r2SCAN+rVV10 gives LiNi₄Cd₈ (I4/mmm, No. 139) an adhesion energy per unit area on Mg(0001) calculated with r2SCAN+rVV10 of 2.35 J/m2 and a r2SCAN+rVV10 wetting ratio with Mg(0001) of 1.661.
r2SCAN+rVV10 predicts that CdGa₄As₄S (R3m, No. 160) has an adhesion energy per unit area on Mg(0001) calculated with r2SCAN+rVV10 of 0.98 J/m2, an excess energy per unit area of the interface with magnesium (0001) at the r²SCAN+rVV10 level of 0.51 J/m2 and a r2SCAN+rVV10 wetting ratio with Mg(0001) of 0.695.